Simulation summary

r2SCAN+rVV10 gives ThRhSb [F-43m, #216] an elastic stiffness C11 of 217 GPa, an elastic stiffness C12 of 77.9 GPa and an elastic stiffness C44 of 37.7 GPa. r2SCAN+U gives FeWO3F2 [Cmcm, #63] an elastic stiffness C44 of 90.4 GPa, an elastic stiffness C55 of 39.5 GPa and an elastic stiffness C66 of 38.0 GPa. r²SCAN gives BaSr5Au4 [C2/m] an elastic stiffness C11 of 41.1 GPa, an elastic stiffness C12 of 25.5 GPa, an elastic stiffness C13 of 21.6 GPa, an elastic stiffness C22 of 45.5 GPa, an elastic stiffness C23 of 15.6 GPa and an elastic stiffness C33 of 42.8 GPa. r²SCAN gives Sc2CSb [P63/mmc, #194] an elastic stiffness C11 of 194 GPa, an elastic stiffness C12 of 67.8 GPa, an elastic stiffness C13 of 58.1 GPa, an elastic stiffness C33 of 199 GPa and an elastic stiffness C44 of 57.7 GPa. r²SCAN gives LaYAuGa [F-43m, #216] an elastic stiffness C11 of 101 GPa, an elastic stiffness C12 of 55.6 GPa and an elastic stiffness C44 of 18.0 GPa. r²SCAN gives LiAgO [I4/mmm, #139] an elastic stiffness C11 of 119 GPa, an elastic stiffness C12 of 82.3 GPa, an elastic stiffness C13 of 42.8 GPa, an elastic stiffness C33 of 100 GPa, an elastic stiffness C44 of 14.7 GPa and an elastic stiffness C66 of 61.9 GPa. r2SCAN+rVV10 gives Cs4PdP2S8 [P-1, #2] an elastic stiffness C24 of -2.4 GPa, an elastic stiffness C25 of 1.8 GPa, an elastic stiffness C26 of -1.0 GPa, an elastic stiffness C34 of -6.6 GPa, an elastic stiffness C35 of 4.1 GPa and an elastic stiffness C36 of 0.4 GPa. r²SCAN gives Ta5Mo [C2/m] an elastic stiffness C11 of 307 GPa, an elastic stiffness C12 of 174 GPa, an elastic stiffness C13 of 159 GPa, an elastic stiffness C22 of 311 GPa, an elastic stiffness C23 of 159 GPa and an elastic stiffness C33 of 304 GPa.